crystal  case  theory  remark  result
non-crystalline InGaZnO4 formed by cooling at 270 kelvin per picosecond  nearest metal to an H on metal at an O vacancy holding one H (charge -1; with two electrons trapped on metals)  r2SCAN ΔSCF  not checked against measurements; a learned potential made the glass; without the cell's charged background, about 0.2 eV higher per unit of positive charge; most sites may ionize in a larger cell; some sites aren't minima in HSE06; some sites include a lasting rearrangement of the glass; most sites are probably less stable than at charge +1  ΔEB(Ga 2p) relative to the Ga average in the defect-free film (mean of 14 sites where the atom is Ga) -0.16 eV; minimum Ga 2p core-level binding-energy shift over 14 Ga sites (relative to the Ga mean in the defect-free film) -0.75 eV; Ga 2p core-level binding energy shift relative to the Ga average in the defect-free film (maximum over 14 sites where the atom is Ga) 0.11 eV; ΔEB(Ga 2p) averaged over the 4 sites with a first coordination shell of 4 O and 1 H, measured from the mean Ga value in the film without defects -0.13 eV
amorphous In-Ga-Zn oxide (In:Ga:Zn = 2:3:1)  Ga atom (with a share of the trapped electrons; neighbours O at 1.90, 1.97, 1.97 and 2.00 Å; nearest metal Ga at 2.91 Å; 1.83 Å from the defect) at an O vacancy (charge 0; the missing O was bonded to 1 In and 2 Ga; nearest metals In at 1.6 Å, Ga at 1.8 Å, Ga at 2.1 Å, In at 2.9 Å and In at 3.6 Å)  LAK ΔSCF on r2SCAN geometries  not checked against measurements; a learned potential made the glass  XPS chemical shift ΔEb of the Ga 2p level relative to its mean in the defect-free film -0.39 eV
amorphous In-Ga-Zn oxide (In:Ga:Zn = 1:2:1)  nearest metal to an H on metal at an O vacancy holding one H (charge -1; with two electrons trapped on metals)  HSE06 ΔSCF on r2SCAN geometries  not checked against measurements; a learned potential made the glass; without the cell's charged background, about 0.2 eV higher per unit of positive charge; some sites may ionize in a larger cell; some sites aren't minima in HSE06; some sites include a lasting rearrangement of the glass; most sites are probably less stable than at charge +1  ΔEB(Ga 2p) relative to the Ga average in the defect-free film (mean of 15 sites where the atom is Ga) -0.27 eV; minimum Ga 2p core-level binding-energy shift over 15 Ga sites (relative to the Ga mean in the defect-free film) -0.84 eV; Ga 2p core-level binding energy shift relative to the Ga average in the defect-free film (maximum over 15 sites where the atom is Ga) 0.27 eV; ΔEB(Ga 2p) averaged over the 9 sites with a first coordination shell of 3 O and 1 H, measured from the mean Ga value in the film without defects -0.19 eV; ΔEB(Ga 2p) averaged over the 6 sites with a first coordination shell of 4 O and 1 H, measured from the mean Ga value in the film without defects -0.38 eV
amorphous Ga-Zn oxide (Ga:Zn = 2:1)  Ga atom (neighbours O at 1.81, 1.83 and 1.96 Å; H at 1.68 Å; nearest metal Ga at 2.85 Å; 1.68 Å from the defect) at an O vacancy holding two H (charge +2; as one H on metal and a hydroxyl; the missing O was bonded to 2 Ga and 1 Zn; nearest metals Ga at 1.8 Å, Ga at 1.9 Å, Zn at 3.2 Å, Ga at 3.4 Å and Ga at 3.5 Å)  HSE06 ΔSCF on r2SCAN geometries  not checked against measurements; a learned potential made the glass; without the cell's charged background, about 0.2 eV higher per unit of positive charge  XPS chemical shift ΔEb of the Ga 2p level relative to its mean in the defect-free film 0.55 eV
SiO2/Al0.25Ga0.75N system (polar Al0.25Ga0.75N orientations)  Ga atom (bonded to 3 N at 1.93 to 2.00 Å and 1 O at 2.10 Å; 0.0 Å from the defect's centre; 0.7 Å into the Al0.25Ga0.75N from the interface at the metal face (0001) of Al0.25Ga0.75N) at a Ga dangling bond (backed by three N) (charge +1; 0.7 Å into the Al0.25Ga0.75N from the interface at the metal face (0001) of Al0.25Ga0.75N) in a stack  HSE06 ΔSCF  atoms' shifts narrowly missed their lab check; one small model of the interface  Ga 2p binding energy minus its average over interior sites of the Al0.25Ga0.75N without the defect 1.31 eV
AlN  substitutional Ga on the Al site complexed with substitutional Hf on the Al site, charge +1, atom: Ga with 4 N at 1.93 to 1.97 Å, part of the defect  HSE06 ΔSCF on r2SCAN geometries  such values missed their lab check, which had only other elements  Ga 2p XPS chemical shift vs. Ga on the Al site (q = 0) 0.57 eV
amorphous InGaZnO_x (In/Ga/Zn molar ratio 2/1/1)  Ga atom (neighbours O at 1.82, 1.88, 1.91 and 1.94 Å; nearest metal Zn at 2.89 Å; 2.55 Å from the defect) at interstitial H (charge +1; as a hydroxyl; nearest metals In at 2.5 Å, In at 2.5 Å, Ga at 2.5 Å, Ga at 2.5 Å and In at 2.9 Å)  HSE06 ΔSCF on r2SCAN geometries  not checked against measurements; a learned potential made the glass; without the cell's charged background, about 0.2 eV higher per unit of positive charge  XPS chemical shift ΔEb of the Ga 2p level relative to its mean in the defect-free film 0.82 eV
amorphous InGaZnO_x (In/Ga/Zn molar ratio 1/4/1)  Ga atom (with a share of the trapped electrons; neighbours O at 1.83, 1.90 and 1.91 Å; nearest metal In at 2.64 Å; 1.48 Å from the defect) at an O vacancy (charge 0; the missing O was bonded to 1 In, 1 Ga and 1 Zn; nearest metals Ga at 1.5 Å, In at 1.8 Å, Zn at 2.5 Å, Ga at 3.3 Å and Ga at 3.5 Å)  LAK ΔSCF on r2SCAN geometries  not checked against measurements; a learned potential made the glass  XPS chemical shift ΔEb of the Ga 2p level relative to its mean in the defect-free film -0.79 eV
AsGa  As-on-Ga antisite complexed with substitutional Te on the As site, charge +1, atom: Ga with 3 As at 2.43 to 2.44 Å and 1 Te at 2.64 Å, 2.6 Å from the defect  HSE06 ΔSCF on r2SCAN geometries  such values missed their lab check, which had only other elements; one k-point can split like atoms by about 0.3 eV  Ga 2p core-level binding energy shift from the defect-free crystal 0.30 eV
4H-CSi  substitutional Cl on the C site complexed with substitutional Ga on the Si site, 4H polytype, charge +2, on the C site with 4 Si at 1.89 Å and the Si site with 4 C at 1.89 to 1.90 Å, atom: Ga with 3 C at 1.93 Å and 1 Cl at 2.37 Å, part of the defect  r2SCAN ΔSCF  such values missed their lab check, which had only other elements  Ga 2p XPS chemical shift vs. Ga on the Si site (q = -1) 2.06 eV; initial-state contribution to the Ga 2p core-level shift relative to substitutional Ga on the Si site in charge state -1 2.03 eV; final-state relaxation contribution to the Ga 2p BE shift (reference: Ga on the Si sublattice at charge -1) 0.03 eV
pseudomorphic Al0.25Ga0.75N on GaN(0001)  Ga atom (bonded to 3 N at 1.86 to 1.87 Å; 2.4 Å from the defect's centre; 3.4 Å into the Al0.25Ga0.75N from the interface at the N face (000-1) of GaN) at an N vacancy (charge +3; 4.1 Å into the Al0.25Ga0.75N from the interface at the N face (000-1) of GaN) in a stack  HSE06 ΔSCF  atoms' shifts narrowly missed their lab check; one small model of the interface; the alloy is an ordered stand-in; includes this model's interface dipole  Ga 2p binding energy minus its average over interior sites of the GaN without the defect 2.03 eV
a-GaZnO (Ga:Zn = 1:1)  Ga atom (neighbours O at 1.85, 1.92 and 1.96 Å; H at 1.54 Å; nearest metal Ga at 2.91 Å; 1.54 Å from the defect) at interstitial H (charge -1; as H on metal; nearest metals Ga at 1.5 Å, Zn at 2.8 Å, Zn at 2.9 Å, Ga at 3.1 Å and Ga at 3.2 Å)  HSE06 ΔSCF on r2SCAN geometries  not checked against measurements; a learned potential made the glass; usually not the lowest form at this charge; without the cell's charged background, about 0.2 eV higher per unit of positive charge  XPS chemical shift ΔEb of the Ga 2p level relative to its mean in the defect-free film -0.51 eV
GaSb  substitutional Sc on the Ga site, charge 0, atom: Ga with 4 Sb at 2.64 to 2.66 Å, 4.4 Å from the defect  r2SCAN ΔSCF  such values missed their lab check, which had only other elements; one k-point can split like atoms by about 0.3 eV  Ga 2p core-level binding energy shift from the defect-free crystal 0.00 eV; initial-state component of the gallium 2p XPS chemical shift, referenced to the defect-free host 0.00 eV; core-hole screening component of the gallium 2p XPS chemical shift vs. the defect-free crystal 0.00 eV
a-InGaO (In:Ga = 1:1)  Ga atom (with a share of the trapped electrons; neighbours O at 1.90, 1.93 and 1.93 Å; nearest metal Ga at 2.66 Å; 1.64 Å from the defect) at an O vacancy (charge 0; the missing O was bonded to 3 Ga; nearest metals Ga at 1.5 Å, Ga at 1.6 Å, Ga at 2.4 Å, In at 3.4 Å and Ga at 3.4 Å)  r2SCAN ΔSCF  not checked against measurements; a learned potential made the glass  XPS chemical shift ΔEb of the Ga 2p level relative to its mean in the defect-free film -0.34 eV
a-GaZnO (Ga:Zn = 1:2)  Ga atom (with a share of the trapped electrons; neighbours O at 1.93, 1.96 and 2.01 Å; nearest metal Zn at 2.57 Å; 1.7 Å from the defect) at an O vacancy holding one H (charge -1; as H on metal; the missing O was bonded to 1 Ga and 3 Zn; nearest metals Zn at 1.3 Å, Ga at 1.7 Å, Zn at 2.0 Å, Zn at 2.1 Å and Zn at 3.2 Å)  r2SCAN ΔSCF  not checked against measurements; a learned potential made the glass; it may ionize in a larger cell; metals trap two of the electrons, and in HSE06 such forms are almost never as stable as charge +1; without the cell's charged background, about 0.2 eV higher per unit of positive charge  XPS chemical shift ΔEb of the Ga 2p level relative to its mean in the defect-free film -0.67 eV
amorphous InGaZnO_x (In/Ga/Zn molar ratio 3/2/1)  Ga atom (neighbours O at 1.82, 1.84, 1.88 and 1.88 Å; nearest metal In at 3.26 Å; 2.66 Å from the defect) at interstitial H (charge +1; as a hydroxyl; nearest metals Ga at 2.3 Å, Zn at 2.5 Å, Ga at 2.7 Å, In at 2.7 Å and Ga at 3.0 Å)  r2SCAN ΔSCF  not checked against measurements; a learned potential made the glass; without the cell's charged background, about 0.2 eV higher per unit of positive charge  XPS chemical shift ΔEb of the Ga 2p level relative to its mean in the defect-free film 0.11 eV